Computed values

Compound & Case & Method & Remark & Result \\
\hline
gaseous ZnH(OMe) & name: hydrido(methoxo)zinc & ωB97M-V//ωB97X-D3(BJ) & - & change in the cation's energy on relaxing from the neutral's geometry -0.32 eV \\
a 5-atom Co cluster on bare TaC(100) & lowest form found, unreacted with the surface & r2SCAN+rVV10 & this method missed its lab check; a larger cell may hold a lower, longer shape; the reference is hcp Co, though this method puts fcc lower & energy per atom relative to the bulk metal 0.92 eV \\